First-principles data

1. Pd3AuSn2 [#164], under uniaxial strain of +2% in the [1-100] direction: PET-OMat-S (machine-learned potential) volume 17.9 Å³/atom
2. PtFeCo3Ni3 [#99]: PBE density of states within about 0.2 eV of the Fermi level 1.137 states/eV per atom, spin polarisation near the Fermi level -65.61 %, largest spin moment on one atom 2.728 μB
3. In3Al4P5As2 [#8]: optB88-vdW calculated band gap 1.07 eV
4. WSe3 [#127]: HSE06@PBE calculated smallest direct gap 1.183 eV
5. ordered WS0.5Se1.5 [#11]: HSE06@PBE calculated band gap 1.37 eV
6. rock-salt VC, -2% (001) biaxial strain: rev-vdW-DF2 lowest optical phonon at the zone centre (negative if imaginary) 526.9 cm⁻¹
7. Cd2PCl, nanosheet, uniaxially strained in-plane by +0.8%, normal to a shortest lattice vector: PBE energy relative to the unstrained cell 0.110 meV/atom, uniaxial stress, positive in tension 0.178 N/m
8. orthorhombic ZnGeN2 [Pna21], +4.5% shear strain between [001] and [010]: PBE+D3(BJ) electron effective mass 0.17 m_e
9. TiHfCN [#123], -2.4% (100) biaxial strain: WC calculated band gap 0.00 eV
10. cotunnite HfO2: PBE hole mass (harmonic mean over directions) 1.059 m_e
11. SnZnO2 [#115]: PBE volume 15.7 Å³/atom
12. NbTiO4 [#7]: PBEsol largest spin moment on one atom 0.441 μB
13. In2GaAs3 [#44]: PBE volume 27.5 Å³/atom
14. CdHgSeTe [P3m1], -0.5% uniaxial strain along [0001]: PBE+D3(BJ) (remark: without LO-TO splitting) highest zone-center phonon 171 cm-1
15. D019 Ti3Ga, under uniaxial strain of +1.5% in the [11-20] direction: r2SCAN lattice constant a 5.675 Å, lattice constant c 4.607 Å, density 5.454 g/cm³, mean distance to the nearest neighbour 2.784 Å, shortest distance from Ti to its first shell of neighbours 2.778 Å, longest distance from Ti to its first shell of neighbours 2.987 Å [expt.: unstrained Ti3Ga (Ni3Sn type, P63/mmc): a = 5.75 Å]
16. ZrCuPb2 [P4/nmm]: PBE density of states within about 0.2 eV of the Fermi level 0.512 states/eV per atom